DFT results

When an O atom (bonded to 2 In and 1 Ga; 3.65 Å from the defect) at interstitial H (charge -1; as H on metal; nearest metals In at 1.8 Å, In at 2.0 Å, Ga at 2.8 Å, In at 3.0 Å and In at 3.6 Å) in amorphous InGaO_x (In/Ga = 1/2) is calculated with HSE06 on r2SCAN geometries (remark: such values missed their lab check; a learned potential made the glass; usually not the lowest form at this charge; includes a lasting rearrangement of the glass), the C_Q(¹⁷O) is 4.82 MHz.
When dissociative electron capture by gaseous AsOBr2 to give AsBr2 + O⁻ is calculated with r2SCAN-D4//ωB97X-D3(BJ) (remark: not checked against measurements), the thermodynamic energy threshold E_thr at 0 K is 2.08 eV.
When interstitial H in low quartz (SiO2) (net spin 0 μB at charge +1 and 1 μB at charge 0) is calculated with HISS (remark: one charge is never the lowest (negative U); such values missed their lab check), the optical ionization energy (vertical) for electron detrapping from charge 0 is 8.49 eV and the vertical PL energy, valence band hole captured by the defect at q = 0 is 0.49 eV.
We ran GGA-PBEsol on polar orthorhombic (Pca21) ZrO2 with Ce on 6.25% of the cation sites ((001) film at -1% biaxial strain, one quasi-random Zr30Ce2O64 cell, uniform polarization reversal through the tetragonal structure) (remark: the same calculation in r2SCAN+rVV10 missed its lab check; real films switch at far lower fields) and found that its forward-switching intrinsic Ec, from the steepest gradient of the energy–polarization path is 8.5 MV/cm and its intrinsic coercive field for backward switching, from the steepest slope of the energy path is 8.0 MV/cm.